DFT results

When the point defect F_O (3-fold site) in monoclinic ZrO2 (space group P21/c, no. 14) (on 1 of 16 sublattice sites) is calculated with SevenNet-l3i5 (machine-learned potential), the substitution energy is 0.41 eV.
When Si substituting for P (8-fold site) in Sr3P4 (space group Cc) (1 in 16) is calculated with DFT (r2SCAN), the substitution energy is 1.25 eV.